Task: estimate the HSE result for PdBa<sub>2</sub>Te (space group R-3m).
Answer: calculated band-gap energy 1.1 eV

Q: What does HSE give for Mo<sub>2</sub>ScCuO<sub>8</sub> (space group C2/m)?
A: The calculated band-gap energy is 3.5 eV.